DFT results

With ωB97X-D3(BJ), we obtain for the reaction of WOF₄ with Si₂Cl₆ to form WO(SiCl₃)F₃ and SiCl₃F in the gas phase a R_W–F (reacting bond in reactant 1) of 1.85 Å, a W-F Mayer BO (reacting bond, reactant 1) of 1.02, a q_Hirshfeld(W) in the first reactant of 1.01 e, a length of the reacting Si–Si bond in the second reactant of 2.31 Å, a Si–Si Mayer BO (reacting bond of reactant 2) of 0.90 and a Hirshfeld charge of the reacting Si atom in the second reactant of 0.24 e.